According to GW (G0W0 from PBE), HfSSe (P3m1) has a calculated band gap of 1.36 eV.
At the HSE06@PBE level, Ga2AlAs3 (Imm2) shows a calculated band gap of 1.39 eV.